When an O atom (bonded to N, and to 2 Hf of the surface) of intact adsorbed N2O on clean m-HfO2(001) (at a coverage of 0.95/nm²) is calculated with r2SCAN+rVV10 (remark: the surface is metastable, as it has a lower form), the length of the O–N bond is 1.38 Å, the shortest O–Hf_surf bond distance is 2.19 Å, the d_max(O–Hf) to the surface is 2.26 Å and the perpendicular height above the outermost heavy atom of the adsorbate-free substrate is 0.4 Å.